Computed values

| compound | space group | case | theory | ρλ along the c-axis [10⁻¹⁶ Ω m²] |
|---|---|---|---|---|
| CuAl2 | P-3m1 | on the lattice of NiAl2 | DFT (PBEsol) | 13.30 |